r2SCAN meta-GGA run on cubic Co4Ga3Ge (cobalt gallium germanide) (space group Im-3m), (110)-oriented surface (remark: on the CoGa side of (110), next to Co and Ga) finished: ΔE‡_diss from N2(g) (r²SCAN) = 2.39 eV, dissociation barrier of adsorbed N2 (r2SCAN) = 2.97 eV, transition-state (TS) energy for N2 splitting at the r2SCAN level = 2.393 eV, EFS(N2 dissociation, adjacent fragments, r²SCAN) = 1.12 eV
r2SCAN meta-GGA run on orthorhombic intermetallic HfVW (space group Imma), (121)-oriented surface (remark: on (121), O next to Hf and V, H to Hf, V and W) finished: EFS(H2O dissociation, adjacent fragments, r²SCAN) = -3.67 eV
r2SCAN meta-GGA run on cubic lanthanum hexaboride (space group Pm-3m), (111)-oriented surface finished: O adsorption energy (r2SCAN) = -1.293 eV
r2SCAN meta-GGA run on orthorhombic intermetallic HfZrIr (space group Fmmm), (111)-oriented surface finished: adsorption energy of intact H2O (r²SCAN) = -1.11 eV
r2SCAN meta-GGA run on hexagonal intermetallic TmMgIn (space group P-62m) finished: heat of formation = -0.47 eV/atom
HSE06 hybrid DFT run on monoclinic KCuPdSe5 (potassium copper palladium selenide) (space group P21/m) finished: calculated Eg^dir = 1.88 eV
r2SCAN+rVV10 run on triclinic Ba8V2ON8 (space group P-1), (011)-oriented surface finished: E_vac − E_VBM = 1.84 eV
r2SCAN meta-GGA run on cubic lithium zinc nitride (space group F-43m) finished: modulus of rigidity = 95 GPa, elastic modulus (E) = 229 GPa
r2SCANh run on monoclinic Mg4ThTi5O16 (magnesium thorium titanium oxide) (space group Cm) finished: heat of formation = -3.21 eV/atom
r2SCAN meta-GGA run on monoclinic MgPt2Si2 (magnesium platinum silicide) (space group C2/m) finished: volume per atom = 16.5 A^3/atom
r2SCAN+rVV10 run on orthorhombic Ba2In5P5 (barium indium phosphide) (space group Pnma), (100)-oriented surface finished: surface formation energy = 0.77 J/m^2
r2SCAN meta-GGA run on orthorhombic HfPtSi (hafnium platinum silicide) (space group Pnma), neutral Hf monovacancy finished: M_tot(with vacancy) − M_tot(pristine) = 0.00 μB